Task: estimate the revPBE result for tetragonal HIKNa (P4mm, tetragonal) (remark: doubtful).
Answer: hole mass (harmonic mean over directions) 5.671 m_e

Q: What does GGA-PBEsol give for monoclinic aluminium niobate (AlNbO$_4$) (P2$_1$/c, monoclinic) (at a pressure of 9 GPa)?
A: The hole mass (harmonic mean over directions) is 1.615 m_e.

Task: estimate the SCAN result for tetragonal O$_6$PbSr$_2$Zr (I4/m, tetragonal) (remark: doubtful).
Answer: hole mass (harmonic mean over directions) 1.721 m_e

Q: What does revTPSS give for rhombohedral C$_2$CdMgS$_6$ (R$\bar{3}$, rhombohedral) ((0001)-plane biaxial strain: -0.5%)?
A: The hole mass (harmonic mean over directions) is 1.115 m_e.

Task: estimate the GLLB-SC result for TiZrS4 (P3m1) (+0.75% uniaxial strain along [11-20]).
Answer: hole mass (harmonic mean over directions) 0.677 m_e

Task: estimate the DFT-LDA result for Ca2PbSnF8 (P4mm).
Answer: hole mass (harmonic mean over directions) 3.485 m_e

Q: What does DFT-LDA give for monoclinic C$_8$Si$_7$Sn (Pm, monoclinic)?
A: The hole mass (harmonic mean over directions) is 0.668 m_e.

Q: What does DFT-LDA give for tetragonal GeO$_2$Sn (P4/nmm, tetragonal) (remark: doubtful)?
A: The hole mass (harmonic mean over directions) is 0.674 m_e.